First-principles data

formula	space group	case	method	remark	formation energy [eV]
orthorhombic AlIn3Sc2N6	Pmm2	neutral Sc_{In} defect (site 3 of 3), 48-atom supercell, elemental reference states	DFT-HSE06	doubtful: it includes the strain energy of another functional's geometry	-4.94
tetragonal Al4ZnNi2Hf	I4/mmm	neutral Hf_{Zn} defect, 32-atom supercell, elemental reference states	DFT-HSE06	doubtful: it includes the strain energy of another functional's geometry	0.56